Calculated properties

When YScAl2N4 (space group Pmm2) (Pmm2 order with 62% unlike pairs) is calculated with DFT (PBEsol), the energy measured from that of the Pmm2 ordering with an unlike-pair fraction of 46% is 111.1 meV atom⁻¹.
We ran DFT (PBE) on HfZrMo2N4 (space group C2, no. 5) (remark: doubtful: it includes the strain energy of another functional's geometry) and found that its energy measured from that of the Pmm2 ordering with an unlike-pair fraction of 46% is -130.7 meV atom⁻¹.